When CB electrons in AgBiOS (P4/nmm) is calculated with r²SCAN+SOC (remark: The undoped crystal's own electrons and holes change the coefficient by 10 μV/K or more up to 10¹⁸ per cm³ at 900 K, and the second set's often at heavier doping and lower temperature too. Those values hang on the gap, and on giving electrons and holes the same relaxation time. r2SCAN usually makes a gap too narrow. HSE06 gives these bands a gap of 1.12 eV), the (PF/τ)_max (300 K, abs(S) ≥ 100 μV/K) is 2.1 ×10¹⁰ W/(m K² s) and the (PF/τ)_max (600 K, abs(S) ≥ 100 μV/K) is 7.3 ×10¹⁰ W/(m K² s).

We ran HSE06+SOC on valence-band holes in cadmoselite (CdSe) and found that its (PF/τ)_max (600 K, abs(S) ≥ 100 μV/K) is 16 ×10¹⁰ W/(m K² s).

We ran HSE06+SOC on CB electrons in LiHSO$_{4}$ (P2$_{1}$/c) and found that its maximum PF/τ at 300 K is 3.2 ×10¹⁰ W/(m K² s), its maximum PF/τ at 600 K is 8.9 ×10¹⁰ W/(m K² s) and its maximum PF/τ at 900 K is 16 ×10¹⁰ W/(m K² s).

When valence-band holes in NaCuTe (P4/nmm) is calculated with HSE06+SOC, the maximum PF/τ at 300 K is 6.8 ×10¹⁰ W/(m K² s), the maximum PF/τ at 600 K is 23 ×10¹⁰ W/(m K² s) and the maximum PF/τ at 900 K is 42 ×10¹⁰ W/(m K² s).